Calculated properties

DFT (PBEsol) gives In$_{3}$GaB$_{2}$As$_{6}$ [P3m1, #156] a volume of 22 Å3/atom. TM predicts that KTlAgTaSe$_{4}$ [I222, #23] has an effective mass of electrons of 0.81 mₑ. SCAN+rVV10 predicts that CsK$_{2}$As [Fm$\bar{3}$m, #225] has a computed E$_{g}$^dir of 1.529 eV. HSEsol gives Pt$_{3}$Se$_{4}$Te$_{2}$ [P3m1, #156] (-0.8% uniaxial strain along [11-20]) a computed E$_{g}$ of 0.0 eV. DFT (PBEsol) gives KIn$_{2}$ [Imma, #74] a ΔH$_{f}$ of -0.2 eV atom⁻¹. DFT (PBEsol) gives MnGaGe [P4/nmm, #129] (+1.5% shear strain between [110] and [001]) (remark: without LO-TO splitting) an ω$_{max}$(Γ) of 278 cm⁻¹. CHGNet 0.3.0 (machine-learned potential) predicts that CrB-type ScSi [Cmcm] (-3% uniaxial strain along [010]) has a volume of 18 Å3/atom. MACE-MPA-0 (machine-learned potential) predicts that Ti$_{5}$Pd [Cmmm, #65] has a minimum optical phonon frequency ω$_{min}$ at the Γ point (imaginary modes negative) of 61.71 cm⁻¹.